Relaxed structures from a DFT study of interstitial O near the interface of amorphous HfO2 on monolayer MoS2

They can include metastable forms and reference structures, such as a clean host or a free molecule. Learned potentials proposed many of the starting structures, and made any amorphous part.

A periodic cell (H8Hf46Mo16O97S32, charge +1, net moment 1 μB), relaxed in r2SCAN+rVV10:
199
Lattice="12.6898 0 0 0 10.9897 0 0 0 19.6023" pbc="T T T"
S 1.314 1.369 1.522
S 4.464 1.376 1.528
S 7.637 1.374 1.494
S 10.836 1.381 1.526
S 6.05 4.115 1.51
S 9.252 4.105 1.508
S 12.427 4.106 1.511
S 1.321 6.862 1.507
S 4.453 6.881 1.545
S 7.641 6.867 1.491
S 10.835 6.852 1.474
S 2.908 9.627 1.516
S 6.053 9.624 1.537
S 9.242 9.64 1.508
S 12.437 9.621 1.477
S 2.888 4.112 1.55
Mo 9.236 5.953 3.038
Mo 10.846 8.691 3.021
Mo 12.415 0.441 3.065
Mo 2.888 0.457 3.091
Mo 6.061 0.462 3.079
Mo 9.227 0.468 3.058
Mo 1.305 3.194 3.096
Mo 4.481 3.202 3.091
Mo 7.65 3.207 3.051
Mo 10.835 3.213 3.08
Mo 2.891 5.948 3.092
Mo 12.419 5.95 3.053
Mo 6.065 5.953 3.063
Mo 1.318 8.695 3.055
Mo 4.479 8.706 3.093
Mo 7.646 8.695 3.053
S 1.279 1.348 4.628
S 4.479 1.369 4.649
S 7.646 1.386 4.624
S 10.805 1.362 4.622
S 6.081 4.128 4.621
S 9.232 4.135 4.614
S 12.412 4.142 4.632
S 1.305 6.869 4.628
S 4.491 6.865 4.639
S 7.66 6.87 4.604
S 10.816 6.869 4.582
S 2.884 9.608 4.643
S 6.08 9.615 4.643
S 9.252 9.589 4.564
S 12.419 9.585 4.589
S 2.903 4.117 4.659
H 8.965 10.104 6.674
H 11.328 7.404 6.917
O 2.411 1.929 7.118
H 9.007 3.373 7.067
O 12.044 2.561 7.254
O 11.908 10.652 7.267
O 9.138 10.782 7.339
H 6.314 5.459 7.372
O 12.179 7.499 7.367
Hf 10.717 1.174 7.493
O 6.676 6.346 7.531
O 1.611 4.752 7.624
O 3.638 6.641 7.66
O 5.355 3.89 7.755
O 4.312 9.816 7.837
O 8.957 2.819 7.867
O 1.909 9.781 7.993
Hf 1.037 2.811 8.221
Hf 3.102 0.527 8.321
O 5.171 1.122 8.267
Hf 3.641 4.748 8.254
O 11.111 4.959 8.268
Hf 12.661 9.283 8.412
Hf 0.147 5.84 8.544
O 7.556 8.999 8.478
Hf 6.615 2.605 8.622
Hf 3.26 8.246 8.663
Hf 5.981 10.236 8.855
O 1.313 7.496 9.081
O 7.501 0.702 9.243
Hf 7.22 7.05 9.236
O 1.024 1.134 9.293
O 9.162 6.47 9.322
O 10.457 0.753 9.411
O 2.955 3.131 9.408
O 10.705 8.877 9.402
Hf 9.101 10.086 9.393
O 7.553 4.448 9.475
Hf 9.663 4.426 9.492
O 5.301 8.076 9.593
O 0.7 4.225 10.008
O 3.711 5.45 10.203
O 3.155 0.162 10.325
O 12.136 6.527 10.391
O 0.446 9.662 10.365
O 6.028 2.629 10.512
O 11.146 3.239 10.55
O 3.062 8.245 10.788
O 8.436 8.555 10.837
O 5.783 10.616 10.788
Hf 10.192 7.382 10.908
O 8.603 2.706 10.97
O 6.541 6.197 11.081
Hf 1.14 0.466 11.172
Hf 2.479 3.975 11.179
Hf 0.863 7.867 11.197
Hf 10.344 1.593 11.295
O 10.162 5.355 11.33
Hf 4.63 6.935 11.304
O 8.888 10.964 11.304
Hf 7.121 1.074 11.426
Hf 7.115 4.178 11.503
Hf 12.091 4.733 11.686
O 1.389 5.598 11.944
Hf 4.032 10.169 11.865
O 1.692 2.278 12.075
O 4.394 3.215 12.058
O 11.634 8.24 12.109
O 12.025 0.735 12.17
O 5.118 4.348 12.383
O 5.273 8.588 12.461
O 2.079 10.255 12.5
Hf 8.253 9.301 12.763
O 6.93 2.441 13.012
O 9.269 7.404 12.994
O 4.527 0.56 13.108
O 8.285 4.692 13.09
O 1.506 7.917 13.053
O 3.783 6.565 13.165
O 7.141 10.892 13.178
O 9.827 1.734 13.277
O 12.297 3.602 13.356
O 9.951 9.847 13.509
O 2.791 4.08 13.593
O 12.144 6.161 13.647
Hf 1.797 6.107 13.987
Hf 11.181 0.378 14.128
Hf 1.339 2.62 14.139
Hf 11.044 7.966 14.058
O 6.024 5.967 14.229
Hf 8.556 3.016 14.33
Hf 5.062 7.798 14.334
Hf 8.07 6.304 14.433
O 7.204 8.334 14.409
Hf 1.607 9.479 14.393
Hf 5.91 0.895 14.459
O 12.256 9.611 14.529
Hf 4.631 4.523 14.58
O 1.722 0.567 14.663
O 3.564 9.1 14.834
O 4.818 2.529 15.155
Hf 11.573 4.803 15.197
O 10.005 6.194 15.163
O 12.457 1.789 15.333
O 0.949 4.578 15.299
O 1.353 7.546 15.386
O 10.203 3.289 15.488
O 7.806 4.54 15.541
O 3.39 5.827 15.529
O 7.531 1.798 15.567
O 5.72 10.305 15.662
O 10.191 0.557 15.801
O 9.947 8.729 15.874
O 2.292 2.626 16.087
O 12.004 6.548 16.445
O 5.249 7.816 16.371
O 7.863 6.952 16.496
O 5.283 4.546 16.623
Hf 7.091 8.913 16.617
O 1.651 9.693 16.639
Hf 1.293 0.738 16.707
Hf 3.902 9.52 16.847
Hf 11.246 2.105 17.041
Hf 4.24 2.452 17.122
Hf 10.188 7.137 17.125
O 11.861 4.099 17.169
O 8.091 10.55 17.165
O 3.35 0.544 17.294
Hf 1.248 4.005 17.287
Hf 0.832 7.747 17.261
Hf 10.271 10.208 17.348
O 12.088 0.143 17.392
Hf 7.225 5.093 17.364
Hf 7.756 1.568 17.539
Hf 3.803 6.013 17.498
O 3.065 7.938 17.817
O 5.806 1.569 17.941
O 1.638 5.939 17.87
O 11.618 8.494 17.933
O 0.578 2.229 18.001
O 3.26 4.002 18.066
O 5.652 9.471 18.143
O 9.765 1.293 18.191
O 7.822 3.451 18.175
O 9.193 5.663 18.223
O 8.959 8.531 18.247
O 5.689 6.116 18.528
H 5.832 10.346 18.524
H 9.577 4.891 18.656
H 5.86 6.891 19.077
H 8.841 8.414 19.196

A periodic cell (H8Hf46Mo16O97S32), relaxed in r2SCAN+rVV10:
199
Lattice="12.6898 0 0 0 10.9897 0 0 0 19.6023" pbc="T T T"
S 1.371 1.362 1.524
S 4.517 1.369 1.534
S 7.686 1.366 1.495
S 10.891 1.372 1.519
S 6.1 4.11 1.513
S 9.304 4.096 1.503
S 12.485 4.099 1.511
S 10.891 6.843 1.47
S 1.379 6.854 1.513
S 7.69 6.858 1.49
S 2.964 9.619 1.523
S 6.105 9.617 1.54
S 9.299 9.632 1.504
S 12.495 9.611 1.477
S 2.944 4.106 1.556
S 4.508 6.875 1.554
Mo 9.29 5.945 3.033
Mo 10.902 8.682 3.018
Mo 2.941 0.449 3.097
Mo 12.469 0.434 3.064
Mo 6.114 0.454 3.084
Mo 9.282 0.46 3.054
Mo 1.36 3.186 3.099
Mo 4.535 3.195 3.097
Mo 7.703 3.2 3.051
Mo 10.889 3.203 3.075
Mo 2.946 5.941 3.101
Mo 6.119 5.946 3.068
Mo 12.473 5.941 3.054
Mo 1.372 8.687 3.06
Mo 4.534 8.699 3.101
Mo 7.702 8.687 3.052
S 1.331 1.341 4.633
S 7.703 1.378 4.624
S 10.859 1.355 4.619
S 6.138 4.12 4.625
S 9.288 4.127 4.61
S 12.462 4.131 4.633
S 1.355 6.861 4.635
S 4.547 6.857 4.648
S 7.718 6.863 4.605
S 10.868 6.86 4.579
S 2.937 9.6 4.65
S 6.139 9.607 4.647
S 9.31 9.581 4.56
S 12.47 9.579 4.591
S 4.532 1.362 4.656
S 2.955 4.108 4.665
H 9.008 10.086 6.673
H 11.29 7.402 6.985
O 2.419 1.93 7.142
H 9.042 3.371 7.081
O 12.059 2.554 7.267
O 11.918 10.633 7.266
O 9.157 10.774 7.332
H 6.302 5.455 7.371
O 12.167 7.492 7.379
Hf 10.739 1.163 7.513
O 6.683 6.34 7.505
O 1.607 4.739 7.602
O 3.634 6.625 7.635
O 5.347 3.881 7.737
O 4.312 9.796 7.831
O 8.971 2.798 7.865
O 1.914 9.767 7.994
O 5.179 1.097 8.24
Hf 3.106 0.512 8.324
Hf 1.041 2.812 8.268
Hf 3.628 4.728 8.251
O 11.098 4.953 8.281
Hf 12.668 9.27 8.428
O 7.563 8.983 8.463
Hf 6.629 2.594 8.587
Hf 0.149 5.816 8.556
Hf 3.267 8.219 8.66
Hf 5.983 10.217 8.848
O 1.317 7.485 9.076
O 7.51 0.677 9.222
Hf 7.223 7.034 9.223
O 1.007 1.113 9.303
O 9.164 6.465 9.335
O 10.468 0.734 9.42
O 2.951 3.13 9.432
O 10.707 8.868 9.407
Hf 9.099 10.075 9.394
Hf 9.656 4.416 9.521
O 7.55 4.457 9.453
O 5.302 8.065 9.583
O 0.695 4.24 9.982
O 3.715 5.47 10.169
O 3.145 0.161 10.325
O 6.068 2.607 10.449
O 12.137 6.532 10.396
O 0.451 9.653 10.379
O 11.161 3.215 10.545
O 3.065 8.239 10.79
O 8.432 8.556 10.832
O 5.777 10.607 10.778
Hf 10.191 7.373 10.919
O 8.615 2.71 10.966
O 6.557 6.213 11.068
Hf 1.134 0.472 11.19
Hf 0.872 7.853 11.204
Hf 10.334 1.589 11.3
Hf 2.608 3.956 11.26
O 10.19 5.343 11.338
Hf 4.637 6.911 11.311
O 8.88 10.961 11.299
Hf 7.115 1.081 11.399
Hf 7.046 4.176 11.482
Hf 12.129 4.71 11.656
O 1.399 5.596 11.939
Hf 4.023 10.143 11.851
O 1.659 2.296 12.09
O 4.341 3.191 12.13
O 11.625 8.236 12.12
O 12.014 0.729 12.187
O 5.106 4.43 12.356
O 5.263 8.57 12.472
O 2.074 10.26 12.508
Hf 8.227 9.304 12.756
O 6.906 2.444 12.989
O 9.249 7.407 12.986
O 4.492 0.517 13.116
O 8.244 4.7 13.061
O 3.74 6.571 13.142
O 1.486 7.934 13.064
O 7.122 10.9 13.163
O 9.812 1.735 13.28
O 12.272 3.629 13.374
O 9.924 9.85 13.511
O 2.656 4.161 13.665
O 12.149 6.186 13.686
Hf 1.741 6.115 14.004
Hf 11.155 0.379 14.14
Hf 11.02 7.972 14.061
Hf 1.294 2.646 14.153
O 5.994 5.97 14.238
Hf 8.531 3.029 14.301
Hf 5.006 7.765 14.343
Hf 5.877 0.902 14.434
Hf 4.566 4.485 14.449
Hf 8.03 6.308 14.412
O 7.175 8.343 14.404
Hf 1.583 9.493 14.402
O 12.227 9.614 14.545
O 1.684 0.578 14.673
O 3.533 9.103 14.852
O 4.764 2.525 15.122
Hf 11.534 4.82 15.216
O 9.974 6.216 15.157
O 12.42 1.8 15.346
O 0.89 4.606 15.363
O 1.313 7.569 15.407
O 7.499 1.817 15.544
O 10.17 3.295 15.485
O 7.801 4.549 15.522
O 3.406 5.879 15.489
O 5.697 10.335 15.669
O 10.155 0.565 15.808
O 9.898 8.748 15.884
O 2.245 2.642 16.106
O 5.233 7.835 16.377
O 11.958 6.562 16.475
O 7.826 6.956 16.485
O 5.253 4.526 16.592
Hf 7.067 8.925 16.592
Hf 1.264 0.754 16.718
O 1.621 9.712 16.658
Hf 3.881 9.542 16.852
Hf 11.207 2.115 17.047
Hf 4.216 2.492 17.094
Hf 10.137 7.149 17.126
O 11.803 4.107 17.201
O 8.057 10.565 17.172
O 3.324 0.565 17.293
Hf 1.201 4.019 17.315
Hf 7.173 5.093 17.328
Hf 0.797 7.765 17.271
O 12.051 0.155 17.403
Hf 10.233 10.219 17.358
Hf 7.722 1.585 17.512
Hf 3.778 6.024 17.455
O 3.045 7.951 17.814
O 5.776 1.599 17.928
O 1.608 5.959 17.873
O 11.566 8.514 17.947
O 0.536 2.236 18.021
O 3.23 4.029 18.058
O 5.633 9.482 18.147
O 9.724 1.308 18.199
O 7.795 3.466 18.16
O 9.145 5.68 18.228
O 8.901 8.538 18.25
O 5.652 6.123 18.513
H 5.822 10.359 18.516
H 9.528 4.89 18.628
H 5.821 6.945 18.991
H 8.764 8.386 19.191

A periodic cell (H8Hf46Mo16O97S32, charge +2), relaxed in r2SCAN+rVV10:
199
Lattice="12.6898 0 0 0 10.9897 0 0 0 19.6023" pbc="T T T"
S 1.363 1.367 1.535
S 4.51 1.374 1.546
S 7.679 1.375 1.504
S 10.882 1.377 1.528
S 6.092 4.119 1.522
S 9.291 4.104 1.511
S 12.477 4.104 1.523
S 1.371 6.856 1.531
S 7.682 6.864 1.499
S 10.882 6.85 1.483
S 2.954 9.62 1.542
S 9.291 9.637 1.511
S 12.487 9.613 1.492
S 2.937 4.112 1.571
S 4.502 6.876 1.567
S 6.096 9.62 1.55
Mo 9.279 5.952 3.039
Mo 10.891 8.689 3.026
Mo 12.459 0.439 3.073
Mo 2.932 0.456 3.109
Mo 6.107 0.46 3.088
Mo 9.273 0.467 3.055
Mo 1.352 3.189 3.111
Mo 4.529 3.2 3.105
Mo 7.693 3.208 3.055
Mo 10.876 3.211 3.078
Mo 2.94 5.945 3.114
Mo 12.459 5.944 3.064
Mo 6.112 5.952 3.076
Mo 1.361 8.687 3.075
Mo 4.525 8.7 3.111
Mo 7.693 8.695 3.057
S 1.329 1.35 4.634
S 7.698 1.385 4.623
S 10.846 1.363 4.616
S 6.134 4.126 4.63
S 9.278 4.135 4.612
S 12.447 4.132 4.634
S 1.344 6.86 4.641
S 7.711 6.871 4.61
S 10.855 6.865 4.582
S 6.134 9.613 4.649
S 9.3 9.593 4.563
S 12.456 9.586 4.594
S 4.529 1.367 4.657
S 2.948 4.11 4.668
S 4.544 6.86 4.655
S 2.931 9.602 4.653
H 9.007 10.082 6.697
O 2.391 1.925 7.095
H 9.05 3.378 7.09
H 11.214 7.396 7.08
O 12.052 2.544 7.21
O 11.891 10.625 7.235
O 9.136 10.796 7.33
H 6.311 5.454 7.381
O 12.13 7.49 7.371
Hf 10.725 1.164 7.53
O 6.692 6.343 7.496
O 1.6 4.747 7.59
O 3.626 6.639 7.615
O 5.346 3.89 7.726
O 4.302 9.814 7.824
O 8.975 2.795 7.865
O 1.902 9.782 7.975
O 5.169 1.113 8.238
Hf 1.017 2.817 8.236
Hf 3.629 4.744 8.24
Hf 3.097 0.528 8.32
O 11.1 4.943 8.273
Hf 12.656 9.275 8.415
O 7.556 8.994 8.463
Hf 6.619 2.601 8.6
Hf 0.14 5.827 8.551
Hf 3.255 8.235 8.648
Hf 5.975 10.228 8.847
O 1.302 7.501 9.055
O 7.502 0.691 9.228
Hf 7.217 7.044 9.223
O 0.992 1.127 9.283
O 9.157 6.464 9.329
O 10.477 0.728 9.431
O 2.945 3.114 9.382
O 10.696 8.868 9.394
Hf 9.092 10.078 9.402
O 7.545 4.445 9.456
Hf 9.653 4.419 9.518
O 5.292 8.07 9.571
O 0.696 4.232 9.976
O 3.7 5.46 10.164
O 3.133 0.165 10.316
O 12.136 6.529 10.393
O 0.436 9.661 10.361
O 6.048 2.615 10.471
O 11.154 3.222 10.548
O 3.053 8.24 10.774
O 8.429 8.556 10.832
O 5.767 10.618 10.774
Hf 10.187 7.376 10.915
O 8.607 2.713 10.973
O 6.536 6.204 11.06
Hf 1.12 0.471 11.174
Hf 2.532 3.96 11.202
Hf 0.862 7.867 11.194
Hf 10.333 1.593 11.312
O 10.176 5.348 11.337
Hf 4.621 6.922 11.3
O 8.879 10.964 11.304
Hf 7.111 1.078 11.411
Hf 7.062 4.179 11.493
Hf 12.108 4.718 11.674
O 1.394 5.584 11.935
Hf 4.017 10.161 11.852
O 4.342 3.21 12.037
O 1.655 2.291 12.07
O 11.624 8.242 12.112
O 12.011 0.728 12.19
O 5.091 4.38 12.367
O 5.254 8.578 12.455
O 2.062 10.257 12.493
Hf 8.237 9.304 12.76
O 6.907 2.441 12.999
O 9.255 7.406 12.988
O 4.494 0.537 13.113
O 8.25 4.698 13.075
O 1.492 7.922 13.05
O 3.758 6.565 13.152
O 7.117 10.892 13.164
O 9.812 1.731 13.289
O 12.274 3.61 13.369
O 9.932 9.848 13.521
O 2.723 4.112 13.63
O 12.143 6.168 13.655
Hf 1.767 6.107 13.988
Hf 11.162 0.375 14.144
Hf 1.313 2.628 14.143
Hf 11.032 7.968 14.056
O 6.003 5.969 14.233
Hf 8.536 3.025 14.314
Hf 5.031 7.785 14.331
Hf 5.884 0.902 14.438
Hf 8.045 6.307 14.421
O 7.183 8.341 14.404
Hf 1.592 9.486 14.391
Hf 4.596 4.508 14.52
O 12.238 9.609 14.545
O 1.699 0.572 14.668
O 3.548 9.107 14.839
O 4.789 2.532 15.143
Hf 11.55 4.809 15.198
O 9.984 6.205 15.158
O 12.437 1.793 15.35
O 0.917 4.59 15.325
O 1.342 7.556 15.389
O 10.18 3.292 15.492
O 7.8 4.547 15.539
O 3.39 5.846 15.511
O 7.508 1.808 15.553
O 5.71 10.329 15.673
O 10.168 0.566 15.822
O 9.915 8.745 15.891
O 2.267 2.633 16.1
O 11.979 6.567 16.44
O 5.239 7.83 16.372
O 7.838 6.959 16.495
O 5.263 4.539 16.621
Hf 7.078 8.93 16.594
O 1.636 9.702 16.647
Hf 1.275 0.745 16.714
Hf 3.888 9.531 16.846
Hf 11.225 2.115 17.048
Hf 4.225 2.47 17.112
Hf 10.159 7.14 17.119
O 11.829 4.11 17.184
O 8.072 10.561 17.196
O 3.335 0.555 17.303
Hf 1.222 4.012 17.296
Hf 7.188 5.101 17.346
Hf 0.814 7.756 17.255
O 12.067 0.15 17.414
Hf 10.251 10.212 17.363
Hf 7.738 1.585 17.518
Hf 3.785 6.017 17.474
O 3.057 7.945 17.825
O 5.793 1.585 17.949
O 1.618 5.949 17.877
O 0.555 2.237 18.022
O 11.597 8.495 17.953
O 3.242 4.012 18.078
O 9.742 1.313 18.216
O 7.795 3.468 18.186
O 9.167 5.678 18.243
O 5.642 9.479 18.154
O 8.936 8.529 18.264
O 5.663 6.152 18.539
H 5.829 10.371 18.489
H 9.557 4.866 18.587
H 5.828 7.028 18.912
H 8.8 8.329 19.194

A periodic cell (H8Hf46Mo16O97S32, charge +1, net moment 1 μB), relaxed in r2SCAN+rVV10:
199
Lattice="12.6898 0 0 0 10.9897 0 0 0 19.6023" pbc="T T T"
S 1.369 1.395 1.55
S 7.686 1.401 1.516
S 10.889 1.404 1.54
S 6.1 4.143 1.533
S 9.298 4.129 1.522
S 12.483 4.129 1.534
S 1.377 6.882 1.534
S 7.688 6.89 1.507
S 10.888 6.876 1.49
S 2.961 9.649 1.546
S 12.492 9.645 1.499
S 9.297 9.666 1.517
S 4.517 1.401 1.557
S 2.944 4.138 1.577
S 4.511 6.904 1.57
S 6.104 9.651 1.56
Mo 9.286 5.978 3.048
Mo 10.898 8.716 3.034
Mo 2.94 0.482 3.119
Mo 6.114 0.488 3.102
Mo 9.282 0.494 3.069
Mo 12.466 0.468 3.088
Mo 1.359 3.218 3.122
Mo 4.534 3.228 3.116
Mo 7.7 3.234 3.069
Mo 10.883 3.236 3.091
Mo 2.947 5.973 3.119
Mo 6.118 5.979 3.085
Mo 12.467 5.971 3.073
Mo 1.368 8.715 3.078
Mo 4.533 8.727 3.117
Mo 7.702 8.722 3.066
S 7.705 1.411 4.638
S 10.854 1.392 4.635
S 6.138 4.154 4.643
S 9.285 4.162 4.626
S 12.454 4.16 4.649
S 1.351 6.889 4.648
S 7.718 6.898 4.619
S 10.862 6.892 4.59
S 9.31 9.617 4.574
S 12.465 9.61 4.604
S 1.335 1.377 4.655
S 4.534 1.396 4.671
S 2.954 4.141 4.679
S 4.55 6.888 4.662
S 2.937 9.627 4.66
S 6.14 9.638 4.659
H 9.05 10.103 6.702
H 11.185 7.427 7.072
O 2.455 2.047 7.188
H 9.015 3.414 7.151
O 11.845 10.663 7.228
O 12.03 2.579 7.295
H 6.274 5.426 7.399
O 12.103 7.517 7.359
O 9.107 10.812 7.352
O 6.714 6.29 7.497
Hf 10.691 1.204 7.575
O 1.565 4.777 7.592
O 3.607 6.623 7.595
O 5.296 3.883 7.766
O 4.28 9.797 7.782
O 8.934 2.807 7.907
O 1.876 9.788 7.922
O 5.145 1.094 8.219
Hf 3.071 0.525 8.292
Hf 0.998 2.865 8.319
Hf 3.563 4.731 8.266
O 10.999 5.002 8.329
Hf 12.631 9.305 8.376
O 7.556 8.962 8.462
Hf 6.563 2.599 8.643
Hf 0.086 5.834 8.576
Hf 3.237 8.223 8.61
Hf 5.965 10.204 8.79
O 1.283 7.534 9.061
O 7.463 0.678 9.237
Hf 7.184 7.019 9.229
O 0.978 1.121 9.26
O 9.101 6.439 9.411
O 10.676 8.844 9.388
Hf 9.073 10.055 9.416
O 10.45 0.704 9.461
O 7.454 4.417 9.534
O 5.274 8.042 9.523
O 2.941 3.191 9.558
Hf 9.595 4.407 9.601
O 0.54 4.257 9.874
O 3.669 5.55 10.147
O 3.102 0.185 10.283
O 0.386 9.733 10.317
O 5.909 2.553 10.502
O 12.194 6.56 10.459
O 11.09 3.187 10.579
O 5.734 10.528 10.711
O 3.072 8.348 10.752
O 8.429 8.541 10.847
Hf 10.2 7.355 10.934
O 8.516 2.657 10.994
O 6.495 6.223 11.083
Hf 1.109 0.539 11.163
Hf 0.849 7.994 11.171
Hf 10.262 1.576 11.337
Hf 4.615 6.954 11.287
O 8.823 10.942 11.323
Hf 7.024 1.048 11.398
Hf 2.949 3.961 11.448
O 10.243 5.345 11.364
Hf 6.855 4.161 11.549
Hf 12.189 4.671 11.634
Hf 3.982 10.15 11.795
O 1.509 5.372 11.965
O 1.75 2.301 12.078
O 11.624 8.29 12.125
O 12.009 0.758 12.199
O 4.895 4.261 12.273
O 1.995 10.211 12.428
O 5.202 8.593 12.459
O 4.618 1.108 12.603
Hf 8.248 9.3 12.756
O 6.903 2.423 13.041
O 8.199 4.686 13.034
O 9.273 7.4 12.982
O 1.513 7.867 13.015
O 3.757 6.537 13.132
O 6.999 10.823 13.113
O 9.8 1.699 13.32
O 12.279 3.574 13.367
O 9.929 9.848 13.537
O 4.189 0.1 13.631
O 12.181 6.149 13.626
O 2.793 3.997 13.677
Hf 1.793 6.062 13.973
Hf 1.3 2.596 14.132
Hf 11.053 7.937 14.057
Hf 11.181 0.357 14.151
O 6.022 5.965 14.192
Hf 8.54 3.032 14.293
Hf 5.031 7.759 14.325
Hf 5.929 0.921 14.43
Hf 4.642 4.474 14.435
Hf 8.053 6.296 14.391
O 7.185 8.325 14.382
Hf 1.597 9.445 14.368
O 1.636 0.527 14.646
O 12.245 9.574 14.556
O 3.538 9.051 14.878
O 4.795 2.505 15.116
O 9.992 6.171 15.126
Hf 11.565 4.782 15.164
O 0.936 4.558 15.305
O 12.428 1.781 15.361
O 1.357 7.526 15.359
O 7.524 1.766 15.539
O 10.179 3.282 15.486
O 7.796 4.531 15.514
O 3.43 5.821 15.468
O 5.767 10.33 15.709
O 10.181 0.537 15.83
O 9.906 8.722 15.89
O 2.261 2.581 16.093
O 11.983 6.565 16.383
O 5.265 7.806 16.358
O 7.854 6.936 16.472
O 5.284 4.505 16.602
Hf 7.095 8.916 16.583
O 1.636 9.672 16.64
Hf 1.271 0.714 16.709
Hf 3.91 9.51 16.851
Hf 11.224 2.103 17.051
Hf 4.23 2.452 17.084
Hf 10.166 7.11 17.1
O 11.839 4.104 17.163
Hf 0.825 7.732 17.226
O 8.091 10.535 17.237
O 3.339 0.527 17.292
Hf 1.228 3.982 17.277
Hf 7.189 5.083 17.326
O 12.072 0.13 17.427
Hf 3.8 5.985 17.435
Hf 10.262 10.184 17.368
Hf 7.743 1.561 17.517
O 1.625 5.924 17.839
O 3.073 7.915 17.804
O 5.796 1.583 17.936
O 11.613 8.46 17.934
O 0.551 2.22 18.018
O 3.248 3.99 18.049
O 9.745 1.307 18.218
O 7.811 3.45 18.157
O 9.173 5.658 18.232
O 5.666 9.405 18.168
O 8.967 8.491 18.27
O 5.664 6.129 18.522
H 5.869 10.275 18.546
H 9.551 4.843 18.582
H 5.818 7.012 18.883
H 8.834 8.274 19.198
